## BiB4N4 (space group P-3, #147)
HSE results
theoretical Eg: 0.0 eV

## Ca12La3SmO14 (space group P4mm, #99)
r²SCAN results
formation energy: -3.0 eV per atom